Hf2ZrCu5 [I4/mmm] was studied in BLYP (remark: doubtful: it includes the strain energy of another functional's geometry), where its energy of mixing from Zr3Cu5 and Hf3Cu5 in the P4/mmm structure equals -1.310 meV/atom.
Within SOGGA, ordered Hf2.5Zr0.5Cu5 [I4mm] (remark: doubtful: it includes the strain energy of another functional's geometry) is found to have an energy of mixing from Zr3Cu5 and Hf3Cu5 in the P4/mmm structure of -1.475 meV/atom.